DFT results

## trigonal BaHfAs₂O₈ (No. 147)
TPSS results
remark: doubtful: it includes the strain energy of another functional's geometry
ΔEf: -2.2 eV/atom